DFT results

formula  space group  method  remark  result
MgGa₂TeSe₃  P1, No. 1  r2SCAN and r2SCAN+rVV10  signs depend on the cell's orientation  ionic contribution to the Pockels coefficient r41 -0.41 pm/V; ionic contribution to the Pockels coefficient r52 -0.33 pm/V; ionic contribution to the Pockels coefficient r63 0.08 pm/V; ionic contribution to the Pockels coefficient r23 -0.23 pm/V; ionic contribution to the Pockels coefficient r11 -0.40 pm/V; ionic contribution to the Pockels coefficient r53 -0.34 pm/V
Ag₂GaBSe₄  I4̄, No. 82  r2SCAN meta-GGA  signs depend on the cell's orientation  ionic contribution to the Pockels coefficient r41 -1.08 pm/V; ionic contribution to the Pockels coefficient r63 -0.40 pm/V; ionic contribution to the Pockels coefficient r51 0.15 pm/V; ionic contribution to the Pockels coefficient r13 -0.04 pm/V
Ag₂ScGaSe₄  I4̄, No. 82  r2SCAN and r2SCAN+rVV10  signs depend on the cell's orientation  ionic contribution to the Pockels coefficient r41 -2.15 pm/V; ionic contribution to the Pockels coefficient r63 -1.96 pm/V; ionic contribution to the Pockels coefficient r13 0.58 pm/V; ionic contribution to the Pockels coefficient r51 0.54 pm/V
ordered Hg₀.₂₅Zn₀.₇₅Te  Pmn2₁, No. 31  r2SCAN and r2SCAN+rVV10  signs depend on the cell's orientation  ionic contribution to the Pockels coefficient r33 -1.27 pm/V; ionic contribution to the Pockels coefficient r13 1.06 pm/V; ionic contribution to the Pockels coefficient r23 0.86 pm/V; ionic contribution to the Pockels coefficient r51 0.73 pm/V; ionic contribution to the Pockels coefficient r42 0.68 pm/V
AgMg2InTe4  I-42m  r2SCAN and r2SCAN+rVV10  signs depend on the cell's orientation  ionic contribution to the Pockels coefficient r63 -1.05 pm/V; ionic contribution to the Pockels coefficient r41 -0.29 pm/V
ordered Mg₀.₂₅Cd₀.₇₅S  P4̄3m, No. 215  r2SCAN and r2SCAN+rVV10  signs depend on the cell's orientation  ionic contribution to the Pockels coefficient r41 -0.87 pm/V
Sr₂(NO₃)(OH)₃  P6̄2m, No. 189  r2SCAN meta-GGA  signs depend on the cell's orientation  ionic contribution to the Pockels coefficient r11 -0.17 pm/V
ordered Ga₀.₅Al₀.₅P  R3m, No. 160  r2SCAN meta-GGA  signs depend on the cell's orientation  ionic contribution to the Pockels coefficient r33 0.58 pm/V; ionic contribution to the Pockels coefficient r22 -0.44 pm/V; ionic contribution to the Pockels coefficient r13 -0.23 pm/V; ionic contribution to the Pockels coefficient r51 -0.30 pm/V
LaBiO2S  P3m1  r2SCAN meta-GGA  signs depend on the cell's orientation  ionic contribution to the Pockels coefficient r51 -7.28 pm/V; ionic contribution to the Pockels coefficient r13 -5.70 pm/V; ionic contribution to the Pockels coefficient r33 -1.20 pm/V; ionic contribution to the Pockels coefficient r22 1.45 pm/V
Li₄Zn(NH₂)₆  C222₁, No. 20  r2SCAN meta-GGA  signs depend on the cell's orientation  ionic contribution to the Pockels coefficient r63 -1.12 pm/V; ionic contribution to the Pockels coefficient r52 -0.79 pm/V; ionic contribution to the Pockels coefficient r41 -0.48 pm/V
BiScO₃  R3m, No. 160  r2SCAN meta-GGA  signs depend on the cell's orientation  ionic contribution to the Pockels coefficient r33 5.93 pm/V; ionic contribution to the Pockels coefficient r51 3.49 pm/V; ionic contribution to the Pockels coefficient r13 2.84 pm/V; ionic contribution to the Pockels coefficient r22 1.23 pm/V
SrCaTeSe  R3m  r2SCAN and r2SCAN+rVV10  signs depend on the cell's orientation  ionic contribution to the Pockels coefficient r33 0.38 pm/V; ionic contribution to the Pockels coefficient r13 0.13 pm/V; ionic contribution to the Pockels coefficient r22 0.06 pm/V; ionic contribution to the Pockels coefficient r51 0.08 pm/V
C₂H₆N₄O₄PRb  Fdd2, No. 43  r2SCAN and r2SCAN+rVV10  signs depend on the cell's orientation  ionic contribution to the Pockels coefficient r42 0.85 pm/V; ionic contribution to the Pockels coefficient r51 -0.75 pm/V; ionic contribution to the Pockels coefficient r13 -0.78 pm/V; ionic contribution to the Pockels coefficient r23 0.14 pm/V; ionic contribution to the Pockels coefficient r33 -0.05 pm/V
BaPdTeO₆  P312, No. 149  r2SCAN meta-GGA  signs depend on the cell's orientation  ionic contribution to the Pockels coefficient r22 0.66 pm/V; ionic contribution to the Pockels coefficient r41 -0.41 pm/V
ordered Cd₀.₅Zn₀.₅S  I4̄2d, No. 122  r2SCAN meta-GGA  signs depend on the cell's orientation  ionic contribution to the Pockels coefficient r63 -0.98 pm/V; ionic contribution to the Pockels coefficient r41 -0.77 pm/V
SrGeN₂  I4̄2d, No. 122  r2SCAN meta-GGA  signs depend on the cell's orientation  ionic contribution to the Pockels coefficient r63 -1.83 pm/V; ionic contribution to the Pockels coefficient r41 -0.94 pm/V
BaAu₂GeS₄  I222, No. 23  r2SCAN and r2SCAN+rVV10  signs depend on the cell's orientation  ionic contribution to the Pockels coefficient r41 -4.06 pm/V; ionic contribution to the Pockels coefficient r52 -0.91 pm/V; ionic contribution to the Pockels coefficient r63 -0.28 pm/V
CsSmSiS₄  P2₁2₁2₁, No. 19  r2SCAN and r2SCAN+rVV10  signs depend on the cell's orientation  ionic contribution to the Pockels coefficient r52 0.52 pm/V; ionic contribution to the Pockels coefficient r41 0.13 pm/V; ionic contribution to the Pockels coefficient r63 0.14 pm/V
CaZnO₂  Pna2₁, No. 33  r2SCAN meta-GGA  signs depend on the cell's orientation  ionic contribution to the Pockels coefficient r33 -0.11 pm/V; ionic contribution to the Pockels coefficient r13 0.89 pm/V; ionic contribution to the Pockels coefficient r23 0.39 pm/V; ionic contribution to the Pockels coefficient r51 0.24 pm/V; ionic contribution to the Pockels coefficient r42 0.12 pm/V
cristobalite-type PON  I2₁2₁2₁, No. 24  r2SCAN meta-GGA  signs depend on the cell's orientation  ionic contribution to the Pockels coefficient r52 0.53 pm/V; ionic contribution to the Pockels coefficient r63 0.39 pm/V; ionic contribution to the Pockels coefficient r41 0.24 pm/V
InAsSe₃  Cmc2₁, No. 36  r2SCAN and r2SCAN+rVV10  signs depend on the cell's orientation  ionic contribution to the Pockels coefficient r51 -15.1 pm/V; ionic contribution to the Pockels coefficient r33 6.65 pm/V; ionic contribution to the Pockels coefficient r13 -2.64 pm/V; ionic contribution to the Pockels coefficient r23 1.53 pm/V; ionic contribution to the Pockels coefficient r42 1.11 pm/V
NH₄BePO₄  Pna2₁, No. 33  r2SCAN meta-GGA  signs depend on the cell's orientation  ionic contribution to the Pockels coefficient r13 -0.77 pm/V; ionic contribution to the Pockels coefficient r33 0.57 pm/V; ionic contribution to the Pockels coefficient r42 0.47 pm/V; ionic contribution to the Pockels coefficient r23 0.42 pm/V; ionic contribution to the Pockels coefficient r51 0.00 pm/V
ZnIn₂TiO₆  R3, No. 146  r2SCAN meta-GGA  signs depend on the cell's orientation  ionic contribution to the Pockels coefficient r33 14.5 pm/V; ionic contribution to the Pockels coefficient r13 5.92 pm/V; ionic contribution to the Pockels coefficient r51 2.37 pm/V; ionic contribution to the Pockels coefficient r11 -1.69 pm/V; ionic contribution to the Pockels coefficient r22 -0.75 pm/V; ionic contribution to the Pockels coefficient r41 0.30 pm/V
Sc₃GaO₆  Cmc2₁, No. 36  r2SCAN meta-GGA  signs depend on the cell's orientation  ionic contribution to the Pockels coefficient r33 2.28 pm/V; ionic contribution to the Pockels coefficient r23 -0.71 pm/V; ionic contribution to the Pockels coefficient r13 -0.52 pm/V; ionic contribution to the Pockels coefficient r51 -0.49 pm/V; ionic contribution to the Pockels coefficient r42 -0.31 pm/V
CaAg₂SnS₄  I4̄2m, No. 121  r2SCAN and r2SCAN+rVV10  signs depend on the cell's orientation  ionic contribution to the Pockels coefficient r41 2.17 pm/V; ionic contribution to the Pockels coefficient r63 0.55 pm/V
AgBC4N4  P-43m  r2SCAN meta-GGA  signs depend on the cell's orientation  ionic contribution to the Pockels coefficient r41 -3.35 pm/V
TlSmP₂Se₆  P2₁, No. 4  r2SCAN and r2SCAN+rVV10  signs depend on the cell's orientation  ionic contribution to the Pockels coefficient r22 -1.20 pm/V; ionic contribution to the Pockels coefficient r61 -0.60 pm/V; ionic contribution to the Pockels coefficient r12 -0.19 pm/V; ionic contribution to the Pockels coefficient r63 0.20 pm/V; ionic contribution to the Pockels coefficient r43 0.35 pm/V; ionic contribution to the Pockels coefficient r41 0.05 pm/V
CdBeS₂  Pmc2₁, No. 26  r2SCAN meta-GGA  signs depend on the cell's orientation  ionic contribution to the Pockels coefficient r33 -0.22 pm/V; ionic contribution to the Pockels coefficient r23 0.51 pm/V; ionic contribution to the Pockels coefficient r42 0.11 pm/V; ionic contribution to the Pockels coefficient r51 0.41 pm/V; ionic contribution to the Pockels coefficient r13 -0.08 pm/V
Mg₂ScSbO₆  R3, No. 146  r2SCAN meta-GGA  signs depend on the cell's orientation  ionic contribution to the Pockels coefficient r33 2.53 pm/V; ionic contribution to the Pockels coefficient r13 -1.41 pm/V; ionic contribution to the Pockels coefficient r22 -0.74 pm/V; ionic contribution to the Pockels coefficient r11 0.47 pm/V; ionic contribution to the Pockels coefficient r51 -0.12 pm/V; ionic contribution to the Pockels coefficient r41 0.40 pm/V
Ba(OH)₂·H₂O  Pmc2₁, No. 26  r2SCAN and r2SCAN+rVV10  signs depend on the cell's orientation  ionic contribution to the Pockels coefficient r42 -0.25 pm/V; ionic contribution to the Pockels coefficient r51 -0.38 pm/V; ionic contribution to the Pockels coefficient r23 0.01 pm/V; ionic contribution to the Pockels coefficient r33 0.36 pm/V; ionic contribution to the Pockels coefficient r13 0.15 pm/V
MoN2  P-6m2  r2SCAN meta-GGA  signs depend on the cell's orientation  ionic contribution to the Pockels coefficient r22 -0.01 pm/V
BaW₂TeO₉  P2₁, No. 4  r2SCAN meta-GGA  signs depend on the cell's orientation  ionic contribution to the Pockels coefficient r12 3.73 pm/V; ionic contribution to the Pockels coefficient r32 2.97 pm/V; ionic contribution to the Pockels coefficient r22 2.37 pm/V; ionic contribution to the Pockels coefficient r52 -1.96 pm/V; ionic contribution to the Pockels coefficient r41 -1.18 pm/V; ionic contribution to the Pockels coefficient r43 0.75 pm/V